the gas-phase reaction Rh(thd)(CO)2 + H2 → RhH(CO)2 + Hthd (thd: 2,2,6,6-tetramethyl-3,5-heptanedionato) was studied in r2SCAN-D4//PBE0-D3(BJ) (remark: not checked against measurements), where its reaction enthalpy ΔHr at T = 298 K equals 159.8 kJ mol⁻¹.
the ligand redistribution InF3(g) + AlI3(g) → InF2I(g) + AlFI2(g) was studied in PBE0-D3(BJ)//ωB97X-D3(BJ) (remark: not checked against measurements), where its enthalpy change of the reaction at 298 K equals -124.6 kJ mol⁻¹.
the gas-phase reaction AlH(CH3)Cl → AlH(CH3) + Cl was studied in ωB97M-V//PBE0-D3(BJ) in PySCF (remark: not checked against measurements), where its reaction enthalpy ΔrH at T = 298 K equals 516.7 kJ mol⁻¹.
Within r2SCAN-D4//PBE0-D3(BJ), the gas-phase reaction Ru(Me-amd)2 + H2O → Ru(OH)(Me-amd) + HMe-amd (Me-amd: N,N'-dimethylacetamidinato) (remark: not checked against measurements) is found to have a reaction enthalpy ΔHr at T = 298 K of 118.9 kJ mol⁻¹.